Calculated properties

| Crystal | Symmetry | Method | Heat of formation [eV/atom] |
|---|---|---|---|
| Al2Se2S | Imm2 | r²SCAN+rVV10 | -1.06 |